Computed values

- SnSi4CGe4 [R3m], P = 6 GPa: PET-OMat-S (machine-learned potential) volume 19 Å³/atom